Q: What does HSEsol give for SrPtSiGe2 (Fmm2, #42)?
A: The mean density of states in a window of roughly ±0.4 eV centred on E_F is 0.269 states/eV per atom and the mixing energy relative to SrPtGe3 and SrPtSi3 in the I4mm structure is 9.650 meV per atom.

Q: What does HSE06 give for Pd10ZnHg (C2/m)?
A: The mean density of states in a window of roughly ±0.4 eV centred on E_F is 0.811 states/eV per atom.

Task: estimate the HSE06 result for WNi2Pt2 (C2/m).
Answer: mean density of states in a window of roughly ±0.4 eV centred on E_F 0.493 states/eV per atom, highest phonon frequency at q = 0 for the cell used in the calculation 227.7 1/cm and mixing energy relative to WNi4 and WPt4 in the I4/m structure -54.24 meV per atom

Task: estimate the BLYP result for Y2Ni8SnGe (Immm).
Answer: mean density of states in a window of roughly ±0.4 eV centred on E_F 0.721 states/eV per atom